DFT results

Within HSE06 on r2SCAN geometries, W_Si at the Si core of the 90° Shockley partial dislocation in SiC (space group F-43m) (Burgers vector 1/6⟨112⟩, line along ⟨110⟩, glide plane (111), core structure: glide set, with the double-period reconstruction, one defect per 12.3 Å of line) (remark: not checked against measurements) is found to have a stable q (core site, E_F − E_V = E_g/2) of 1 e, an equilibrium charge state q in the bulk for E_F = E_VBM + E_g/2 of 1 e, a Fermi level above the bulk VBM at which the defect at the core changes between charge states +2 and +1 of 0.74 eV, a Fermi level above the bulk VBM at which the defect at the core changes between charge states +1 and 0 of 1.52 eV, a charge transition level ε(+2/+1) in the bulk, relative to the VBM of 1.10 eV and a charge transition level ε(+1/0) in the bulk, relative to the VBM of 1.76 eV.